Computed values

At the HSE06 level, MgBe8P6 (P21/m) shows a calculated band gap Eg of 1.47 eV.

At the r2SCAN level, Sm2ScCoNiSi3 (Cmc21) (remark: 4f levels left out) shows a calculated band gap Eg of 0.00 eV.

According to r2SCAN, ZrNbWN5 (P21/c) has a calculated band gap Eg of 1.66 eV.

At the r²SCAN+rVV10 level, Mg2Fe2Se5 (Pmmn) shows a calculated band gap Eg of 0.21 eV.

At the PBEsol level, PtB (P63/mmc) shows a calculated band gap Eg of 0.00 eV.

According to HSE06, calcium tetraborate (P41212) has a calculated band gap Eg of 8.57 eV.

At the HSE06 level, BiReO4 (Cmcm) shows a calculated band gap Eg of 0.00 eV.

At the r2SCAN level, WPt3 (Pm-3m) shows a calculated band gap Eg of 0.00 eV.

According to HSE06 with spin-orbit coupling, Pb2TiO6 (P42/mnm) has a calculated band gap Eg of 2.42 eV.

At the HSE06 level, CuFe2GeC2O4F12 (P-1) shows a calculated band gap Eg of 4.39 eV.

According to r²SCANh, Ba3Sm4O9 (C2/m) (remark: 4f levels left out) has a calculated band gap Eg of 3.80 eV.

According to r2SCAN, AuGaZrO4 (P-1) has a calculated band gap Eg of 1.40 eV.

According to r2SCAN, Mn2AlC (R-3m) has a calculated band gap Eg of 0.00 eV.

According to r²SCAN+rVV10, Sc2Te2Se (Fdd2) has a calculated band gap Eg of 0.27 eV.

According to r2SCAN, HfV6Rh (P21/m) has a calculated band gap Eg of 0.00 eV.

According to G0W0 with spin-orbit coupling, Ga2TeS (P63mc) has a calculated band gap Eg of 1.45 eV.